First-principles data

r2SCAN run on wurtzite gallium mononitride, interstitial O atom (O(i)), charge -2, C3v symmetry, local vibrational mode: the 3rd highest of 3 found about its light atoms, degenerate, in a phonon gap (remark: its lab check passed, but had no case like this) finished: harmonic vibrational frequency = 427 cm^-1, harmonic vibrational frequency with ¹⁸O substituted for ¹⁶O at the defect O atom = 421 cm^-1
PBEsol (partly with r²SCAN force constants) + T-matrix and Boltzmann transport run on AlSb (F-43m), La on Al's site, neutral, La relaxed off the site, like an interstitial beside a vacancy, 1e20 defects/cm³ (remark: the same calculation in r2SCAN missed its lab check) finished: relative decrease in lattice thermal conductivity κL at room temperature = 70 %, excess thermal resistivity at room temperature = 58 m K/kW
r²SCAN+rVV10 run on monoclinic (P21/c) Hf0.5Zr0.5O2 with Sr on 3.12% of the cation sites and compensating vacancies on 1.56% of the O sites, clamped to the polar phase's (001) plane at -1% biaxial strain, in its own lowest orientation, one quasi-random Zr16Hf15SrO63 cell finished: mean Bader charge on Zr atoms = 2.67 e
LAK on r²SCAN geometries run on amorphous indium gallium oxide with an atomic In:Ga ratio of 1:2, H atom (neighbours Ga at 1.63 Å (which has 3 O), In at 1.87 Å (4 O); nearest O at 2.48 and 2.66 Å) at interstitial H (charge -1; as H on metal; nearest metals Ga at 1.6 Å, In at 1.9 Å, Ga at 2.9 Å, Ga at 3.3 Å and In at 3.6 Å) (remark: such values missed their lab check, which had only other elements; a learned potential made the glass; usually not the lowest form at this charge) finished: ²H quadrupole coupling constant C_Q = 0.078 MHz, EFG asymmetry parameter η = 0.38
HSE06-D3(BJ)//r²SCAN+rVV10 run on hydroxylated α-phase Al2O3(0001) at 15.3 bridging OH per nm², reaction O-H* + WCl6 → O-WCl5* + HCl (first ligand exchange), periodic cell with a 1.37 nm² cross section (remark: r2SCAN+rVV10 missed its lab check on barriers; a higher saddle may lie on the way; the saddle covers only a later part of the step) finished: barrier height relative to the starting point of the path = 0.21 eV, relative energy of the TS (separated reactants = 0) = -1.05 eV
r²SCAN+rVV10//rev-vdW-DF2 run on dissociation of adsorbed Al(CH3)2Cl into adsorbed Al(CH3)2 and adsorbed Cl on the Al-terminated (100) surface of RuAl precovered with 2.5 ethylcyclopentadienyl (EtCp) per nm², simulation cell of 1.61 nm² in the surface plane (remark: the same calculation in rev-vdW-DF2 missed its lab check on clean surfaces' barriers; the saddle has no imaginary mode on a rigid slab; the layer rearranges into a higher form than its reference, and a lower one may exist; the search may have missed a lower arrangement of the layer) finished: activation energy from the adsorbed reactant = 0.75 eV
PBEsol ΔSCF on r²SCAN+rVV10 geometries run on α-cristobalite SiO2(101) with 4.9 single silanols per nm², Sb atom (in C5H14OSbSiTe; bonded to O and Te, and to O of the surface) of the adsorbed product of the step O-Sb(OEt)2* + Te(SiMe3)2 → O-Sb(OEt)(Te(SiMe3))* + SiMe3(OEt) (earlier: Sb(OEt)3 binds at O-H and loses OEt as EtOH), coverage 0.61 per nm² (remark: its lab check passed, but had no case like this; its calibration, in a metal, may not carry over; the product may have lower forms; less sure, as electrons probably drifted into a level that the hole pulls down) finished: binding energy Eb of the antimony 3d5/2 level with respect to the vacuum level of the surface without adsorbates (calibrated to one measured line) = 535.68 eV
HSE06 run on monoclinic ordered Ga0.125Al0.875N (Cm), interstitial Ag atom (Ag(i)), alloy with ordered site occupancies finished: distance between Ag and its nearest neighbor N in the +2 charge state = 2.04 Å, distance between Ag and its nearest neighbor N in the +1 charge state = 2.03 Å, distance between Ag and its nearest neighbor N in the -1 charge state = 2.00 Å